Calculated properties

According to BEEF-vdW, a two-dimensional crystal of Mn<sub>2</sub>Ga<sub>2</sub>Se<sub>5</sub> (two layers, parallel, Se over Se) (remark: doubtful) has a degree of spin polarisation around E<sub>F</sub> of 14.16 %.